Simulation summary

orthorhombic La2AgZn3 in Fmmm, orthorhombic
functional: r2SCAN meta-GGA
mean Bader basin volume (La): 23.6 Å³
mean Bader basin volume (Ag): 25.8 Å³
mean Bader basin volume (Zn): 21.9 Å³

monoclinic Y6GeP2Se3 in C2/m, monoclinic
functional: r2SCAN meta-GGA
plasma frequency: 4.01 eV
rms Fermi velocity: 7.20 ×10⁵ m/s
resistivity times mean free path: 22.8 ×10⁻¹⁶ Ω m²
lowest plasma frequency: 3.59 eV
highest plasma frequency: 4.25 eV
resistivity times mean free path along best axis: 20.2 ×10⁻¹⁶ Ω m²

trigonal CaYZn2Al2 in P-3m1, trigonal
functional: r2SCAN meta-GGA
shear modulus: 44.8 GPa
Young's modulus: 106 GPa
Poisson ratio: 0.19
density: 4.04 g/cm³
hydrostatic bulk modulus: 53.8 GPa
universal anisotropy index: 0.77

monoclinic KFeCr2O7(O2) in P21/m, monoclinic
functional: HSE06 hybrid DFT
calculated least direct gap: 1.45 eV

orthorhombic Sr2PdAu3 in Pmm2, orthorhombic
functional: r2SCAN meta-GGA
permittivity at 633 nm (ε1): 0.73
permittivity at 633 nm (ε2): 9.2

tetragonal SrCoB in P4/nmm, tetragonal
functional: r2SCAN+rVV10
width of hyperbolic range: 0.00 eV
mean interband ε2 from 800 to 2500 nm: 21

Pa2OF8 in C2/m
functional: HSE06 hybrid DFT
calculated band gap: 5.51 eV

hexagonal BaSr2Y6O12 in P-6, hexagonal
functional: HSE06 hybrid DFT
calculated band gap: 4.43 eV